monoclinic HfO$_{2}$ (P2$_{1}$/c), Ta in an interstitial position, μ$_{tot}$(q = +2) = 1 μB, μ$_{tot}$(q = +1) = 0 μB / r2SCAN meta-GGA (remark: the host also self-traps holes; such energies were too low in their lab check) / E$_{em}$ for hole capture at q = +1 (vertical, if radiative): 2.58 eV / vertical optical transition energy for hole ionization at q = +2: 4.01 eV